{"formula": "Ni(111) (clean surface)", "case": "ordered monolayer of the amine C8H19N (R-NH2 → RNH2*, R = octyl)", "xc": "rev-vdW-DF2", "remark": "not checked against measurements; a small difference, which magnifies errors; at one density or more, not every molecule is bonded to the surface", "grafting energy per additional molecule between grafting densities of 4.81 and 5.50 nm⁻² (negative = favourable) [eV]": -0.9}
{"formula": "bare (100)-oriented TiC surface", "case": "ordered monolayer of the phosphonic acid C4H11O3P (R-PO(OH)2 → RPO3H* + ½ H2, R = butyl)", "xc": "r²SCAN+rVV10 on rev-vdW-DF2 geometries", "remark": "not checked against measurements; a small difference, which magnifies errors", "grafting energy per additional molecule between grafting densities of 3.06 and 3.57 nm⁻² (negative = favourable) [eV]": -2.3, "grafting energy per additional molecule between grafting densities of 3.57 and 4.29 nm⁻² (negative = favourable) [eV]": -2.1}